r²SCAN+rVV10 run on α-cristobalite SiO₂(101) surface with 4.9 single silanol groups per nm², gain peak (mostly the O-H stretch of OH bonded to Hf and Si) in the infrared difference spectrum (after less before, reacting groups only, field normal to the surface, 20 cm-1 line width) of the step La-O-H* + HfCl4 → La-O-HfCl3* + HCl (earlier: LaCp3 binds at O-H and loses Cp as CpH, then H2O replaces the grafted group's Cp with OH, releasing CpH (twice)), 1.6 nm² cell (remark: such values missed their lab check in r2SCAN+rVV10; other bonds also changed, which the equation doesn't show; the product may have lower forms) finished: harmonic wavenumber = 3646 cm-1
PBEsol at r²SCAN's lattice run on wurtzite GaN in No. 186, complex formed by substitutional B on the Ga site and a Be interstitial defect (B_Ga–Beᵢ), charge +2, Cs symmetry, local vibrational mode: the 3rd highest of 13 finished: harmonic wavenumber = 828 cm-1